{"compound": "H interstitial near the interfaces of ZrO2 on SiO2 on Si(001)", "system": "d = 1.4 Å on the amorphous ZrO2 side of interface 3 (second SiO2/ZrO2 interface), 1-fold O-bonded in the +1 state, 2-fold Zr-bonded in the -1 state", "method": "HSE06", "remark": "one site in one model; not converged with the cell's size; this method missed its lab check; includes rebonding", "mass-weighted displacement ΔQ between the charge states (+1/-1) [amu^½ Å]": 16.3}
{"compound": "aluminum arsenide (AlAs)", "system": "point defect O_As, total spin moment of 0 μB in the +1 charge state and 1 μB in the 0 charge state", "method": "r2SCAN", "mass-weighted displacement ΔQ between the charge states (+1/0) [amu^½ Å]": 2.84, "largest displacement of an atom between the charge states (+1/0) [Å]": 0.49}
{"compound": "indium phosphide (InP)", "system": "point defect In_P, total spin moment of 2 μB in the 0 charge state and 1 μB in the -1 charge state", "method": "HISS", "mass-weighted displacement ΔQ between the charge states (0/-1) [amu^½ Å]": 3.07, "largest displacement of an atom between the charge states (0/-1) [Å]": 0.13}
{"compound": "rutile titanium dioxide", "space_group": "P42/mnm", "system": "point defect Tc_Ti, total spin moment of 0 μB in the +3 charge state and 1 μB in the +2 charge state", "method": "r2SCAN", "remark": "depends on the cell's size", "mass-weighted displacement ΔQ between the charge states (+3/+2) [amu^½ Å]": 1.35, "largest displacement of an atom between the charge states (+3/+2) [Å]": 0.09}
{"compound": "silicon (Si)", "system": "Sn_Si–F_i center, N↑ − N↓ equivalent to 1 μB at q = 0 and 0 μB at q = -1, higher-lying local minimum at q = 0", "method": "r2SCAN", "remark": "one charge is never the lowest (negative U)", "mass-weighted displacement ΔQ between the charge states (0/-1) [amu^½ Å]": 1.24, "largest displacement of an atom between the charge states (0/-1) [Å]": 0.08}
{"compound": "bixbyite indium oxide", "space_group": "Ia-3", "system": "Mg_In–V_In center, at In sites with 6 O neighbors (average 2.18 Å) and 6 O neighbors (average 2.19 Å), spin moment 3 μB in the +1 charge state and 2 μB in the 0 charge state", "method": "r2SCAN", "remark": "the same atoms are lower as another defect", "mass-weighted displacement ΔQ between the charge states (+1/0) [amu^½ Å]": 1.66, "largest displacement of an atom between the charge states (+1/0) [Å]": 0.21}
{"compound": "cadmium telluride (CdTe)", "system": "point defect Ta_Cd, total spin moment of 1 μB in the +2 charge state and 2 μB in the +1 charge state", "method": "r2SCAN", "mass-weighted displacement ΔQ between the charge states (+2/+1) [amu^½ Å]": 2.79, "largest displacement of an atom between the charge states (+2/+1) [Å]": 0.07}
{"compound": "interstitial O at the interface between SiO2 and Si0.75Ge0.25(001) strained to the Si lattice", "system": "Si0.75Ge0.25 side of interface 1, 0.1 Å in, coordinated by 2 Si when charged 0 and by 2 Si when charged -2", "method": "HSE06", "remark": "one site in one model; a metastable level; its rebonding leaves an atom further out short of a bond; this method missed its lab check", "mass-weighted displacement ΔQ between the charge states (-1/-2) [amu^½ Å]": 2.6}
{"compound": "interstitial F near the interface of amorphous Al2O3 on amorphous InGaZn4O7", "system": "3.7 Å into the amorphous Al2O3 from interface 1, bonded to 1 Al at charge +1, bonded to 2 Al at charge -1", "method": "HSE06", "remark": "one site in one model; the glass itself may hold the carrier; includes a wider rearrangement of the stack; involves a charge at which the stack's own anions bond to each other; the defect moves or rebonds away from this site; its depth differs with its charge; this method missed its lab check; includes rebonding", "mass-weighted displacement ΔQ between the charge states (+1/-1) [amu^½ Å]": 22.0}
{"compound": "wurtzite GaN", "space_group": "P63mc", "system": "Zn on Ga's site next to a vacancy of N, net spin 0 μB at charge +2 and 1 μB at charge +1", "method": "HISS", "remark": "one charge is never the lowest (negative U)", "mass-weighted displacement ΔQ between the charge states (+2/+1) [amu^½ Å]": 3.88, "largest displacement of an atom between the charge states (+2/+1) [Å]": 0.25}
{"compound": "near-interface Sc_Hf in an a-HfO2/a-InGaZn4O7 stack", "system": "0.7 Å from interface 1 in a-HfO2, coordinated by 5 O", "method": "HSE06", "remark": "one site in one model; a metastable level; this method missed its lab check; includes rebonding", "mass-weighted displacement ΔQ between the charge states (0/-1) [amu^½ Å]": 9.2}
{"compound": "O interstitial near the SiO2/Si(001) interface (model 3)", "system": "0.1 Å deep in the Si from interface 1, bonds to 2 Si at charge 0 vs. 2 Si at charge -2", "method": "HSE06", "remark": "one site in one model; one charge is only metastable; its rebonding leaves an atom further out short of a bond; this method missed its lab check; includes rebonding", "mass-weighted displacement ΔQ between the charge states (0/-2) [amu^½ Å]": 12.8}